| crystal | space group | case | theory | remark | result |
|---|---|---|---|---|---|
| monoclinic C2HgN2Te2 | P21/c, no. 14 | - | HSE06+D3 | - | density 4.446 g/cm³; mean distance to the nearest neighbour 1.634 Å; lattice constant a 6.023 Å; lattice constant b 4.587 Å; lattice constant c 13.80 Å; β of the conventional cell 95.74 ° |
| Ge2PtS6 | C2/m | - | rVV10 | - | volume 20.2 Å³/atom |
| rhombohedral AgCl4Li3 | R3m, no. 160 | (0001) in-plane biaxial strain of +2% | DD-PBE0 | - | calculated smallest direct gap 6.079 eV |
| tetragonal AlNi2 | I4/mmm, no. 139 | - | PBEsol | without LO-TO splitting | highest zone-center phonon frequency 332 cm-1 |